Simulation summary

1. HfTa2Ge6 in C222, (001) surface, 13.7 Å film: DFT-r2SCAN calculated E_gap 0.00 eV